First-principles data

At the MS-B86bl level, Cd substituting for Al (13-fold site) in Co3CuAl4 (P4/mmm) (1 in 16) shows a DOS near E_F (about ±0.4 eV) of 0.362 states/eV per atom.

According to DFT-PBEsol, a (112̄0) slab of As1 Au1 Sr1 (P6̄m2, No. 187) (8.8 Å film) has a work function φ of 3.42 eV.